Computed values

Calculations on the MgHfPt6(112) surface [P4/mmm, No. 123] (outermost layer MgHfPt6, subsurface MgHfPt6) with DFT (r2SCAN) yield a mean tensile surface stress (τ11 + τ22)/2 of 2.7 N/m. With r2SCAN+rVV10 with HSE06 band edges, we obtain for a Ni substitutional on Ag in K2AgSb [Cmcm, No. 63] (under the most favorable growth conditions for the defect) a defect formation enthalpy with the Fermi energy at midgap of 0.86 eV.